According to r²SCAN, a neutral K interstitial in CsKNa2Te2 (space group P4mm) (24-atom cell, from the pure elements) has an E_f of 1.62 eV. At the SevenNet-l3i5 (machine-learned potential) level, neutral copper at an interstitial site (Cu_i) in Al2As5Ga4P (space group No. 6) (24-atom supercell, elemental reference states) shows an E_f of 0.99 eV. According to WC, a neutral selenium-site vacancy (V_Se) in ordered Mg0.25Zn0.75Se (space group No. 215) (32-atom supercell, elemental reference states) (remark: doubtful: it includes the strain energy of another functional's geometry) has an E_f of 3.63 eV. At the HSE level, a neutral native nitrogen interstitial (N_i) in Hf3N2O3 (space group No. 36) (32-atom supercell, elemental reference states) shows an E_f of 1.80 eV. According to BEEF-vdW, a neutral Cl vacancy (4-fold site) in Sc4BBrCl4 (space group C2/m) (30-atom cell, from the pure elements) (remark: doubtful: it includes the strain energy of another functional's geometry) has an E_f of 4.31 eV. At the GGA-PBEsol level, a neutral native arsenic interstitial (As_i) in As2BiLa6P3 (space group No. 2) (36-atom supercell, elemental reference states) shows an E_f of 1.17 eV. According to DFT-LDA, a neutral native gallium interstitial (Ga_i) in Ga2LaNi4Y (space group No. 187) (32-atom supercell, elemental reference states) (remark: doubtful: it includes the strain energy of another functional's geometry) has an E_f of -0.07 eV. At the r²SCAN level, neutral antisite scandium on the rhodium sublattice (Sc_Rh) in RhScZn4 (space group No. 216) (24-atom supercell, elemental reference states) shows an E_f of 2.00 eV. According to HSE, a neutral Nb vacancy (8-fold site) in Ti4Nb3Pd (space group Pmmm) (32-atom cell, from the pure elements) (remark: doubtful: it includes the strain energy of another functional's geometry) has an E_f of 1.25 eV. At the HSE level, a neutral gallium-site vacancy (V_Ga) (5-fold site) in Au4Ga3La2Sb (space group No. 115) (30-atom supercell, elemental reference states) (remark: doubtful: it includes the strain energy of another functional's geometry) shows an E_f of 1.50 eV. According to HSE, a neutral native strontium interstitial (Sr_i) in Ag2Al7CaSr2 (space group No. 12) (36-atom supercell, elemental reference states) (remark: doubtful: it includes the strain energy of another functional's geometry) has an E_f of 3.02 eV. According to PET-MAD-S 1.6+D3(BJ) (machine-learned potential), a neutral chlorine-site vacancy (V_Cl) (site 2 of 2) in orthorhombic Cl3CsPb (space group No. 62) (40-atom supercell, elemental reference states) has an E_f of 3.69 eV. At the PET-OMAD-S (machine-learned potential) level, a neutral tellurium-site vacancy (V_Te) (site 1 of 4) in MoSe2Te4W2 (space group No. 156) (36-atom supercell, elemental reference states) (remark: doubtful: it includes the strain energy of another functional's geometry) shows an E_f of 2.66 eV. At the DFT-LDA level, a neutral Se interstitial in Ti2Sn2SSe7 (space group P3m1) (36-atom cell, from the pure elements) (remark: doubtful: it includes the strain energy of another functional's geometry) shows an E_f of 0.86 eV. At the GGA-PBEsol level, a neutral aluminum-site vacancy (V_Al) (site 2 of 2) in Al4BaO7 (space group No. 15) (48-atom supercell, elemental reference states) shows an E_f of 13.24 eV. At the r²SCAN level, neutral antisite gallium on the arsenic sublattice (Ga_As) (site 4 of 6) in As6Ga5In2Sb (space group No. 160) (42-atom supercell, elemental reference states) shows an E_f of 2.09 eV. At the HSE level, neutral antisite thallium on the tantalum sublattice (Tl_Ta) in Fr2O4TaTl (space group No. 44) (32-atom supercell, elemental reference states) (remark: doubtful: it includes the strain energy of another functional's geometry) shows an E_f of 12.23 eV. At the r2SCAN+SOC level, a neutral hafnium-site vacancy (V_Hf) (3-fold site) in C2Hf4Si (space group No. 11) (28-atom supercell, elemental reference states) (remark: doubtful: it includes the strain energy of another functional's geometry) shows an E_f of 4.87 eV. According to r²SCAN, a neutral cesium-site vacancy (V_Cs) (next to 2 As, 4 Ca, 4 Cs and 4 P) in AsCa2Cs2P (space group No. 99) (48-atom supercell, elemental reference states) has an E_f of 2.01 eV. At the PET-MAD-S 1.6 (machine-learned potential) level, a neutral scandium-site vacancy (V_Sc) in GeNbSc (space group No. 139) (30-atom supercell, elemental reference states) shows an E_f of 3.45 eV. According to GGA-PBEsol, a neutral Se vacancy (site 4 of 4) in ZnIn3AsSe4 (space group P1) (36-atom cell, from the pure elements) has an E_f of 1.98 eV. According to PET-OMat-S (machine-learned potential), neutral antisite molybdenum on the selenium sublattice (Mo_Se) (site 4 of 6) in Mo3NbSe6Te2 (space group No. 156) (36-atom supercell, elemental reference states) (remark: doubtful: it includes the strain energy of another functional's geometry) has an E_f of 3.71 eV. At the r2SCAN+SOC level, a neutral Zn vacancy (site 1 of 5) in TiAg3Zn12 (space group P4/mmm) (32-atom cell, from the pure elements) (remark: doubtful: it includes the strain energy of another functional's geometry) shows an E_f of 1.59 eV. According to r2SCAN+rVV10, neutral antisite titanium on the cobalt sublattice (Ti_Co) (next to 10 Co and 2 Ti) in Co8Ti (space group No. 139) (Ti-rich limit, 27-atom supercell) (remark: doubtful: it includes the strain energy of another functional's geometry) has an E_f of -0.13 eV. At the GGA-PBEsol level, a neutral Sc vacancy (site 2 of 2) in Y2Sc3GaN6 (space group C2/m) (36-atom cell, from the pure elements) (remark: doubtful: it relaxed to a cell whose proportions differ from the given one's by over 8%) shows an E_f of 9.13 eV. At the PET-OMAD-S (machine-learned potential) level, a neutral Sb-on-Ti antisite (site 1 of 2) in Ti4SiC2Sb (space group P-6m2) (32-atom cell, from the pure elements) shows an E_f of 5.16 eV. At the DFT-LDA level, neutral antisite silicon on the germanium sublattice (Si_Ge) (site 5 of 7) in ordered Ge0.875Si0.125 (space group No. 11) (Ge-rich limit, 64-atom supercell) (remark: doubtful: it includes the strain energy of another functional's geometry) shows an E_f of -0.12 eV. At the GGA-PBEsol level, a neutral Ti vacancy (site 3 of 3) in HfWTi3C5 (space group R3m) (40-atom cell, from the pure elements) shows an E_f of 9.30 eV. According to MACE-MPA-0 (machine-learned potential), a neutral rubidium-site vacancy (V_Rb) in O4Rb2Te (space group No. 139) (35-atom supercell, elemental reference states) has an E_f of 3.32 eV. According to r²SCAN, a neutral selenium-site vacancy (V_Se) (site 1 of 3) in Pt3S2Se3Te (space group No. 156) (36-atom supercell, elemental reference states) (remark: doubtful: it includes the strain energy of another functional's geometry) has an E_f of 1.25 eV. At the WC level, neutral lithium at an interstitial site (Li_i) in Ba2Lu2O5 (space group No. 46) (36-atom supercell, elemental reference states) (remark: doubtful: it includes the strain energy of another functional's geometry) shows an E_f of 1.10 eV. According to r²SCAN, a neutral Zn vacancy in Cd3ZnO4 (space group Cmmm) (32-atom cell, from the pure elements) has an E_f of 4.54 eV.